DFT results

| crystal | space group | functional | result |
|---|---|---|---|
| MnCoNi₆ | P4/mmm, #123 | DFT (PBEsol) | lattice constant a 3.486 Å; lattice constant c 7.005 Å; density 9.089 g/cm³; mean distance to the nearest neighbour 2.448 Å; mean distance from Co to its 12 nearest neighbours 2.450 Å |
| HfTiO₄ | P2₁, #4 | DFT (PBEsol) | lattice constant a 4.834 Å; lattice constant b 4.934 Å; lattice constant c 5.087 Å |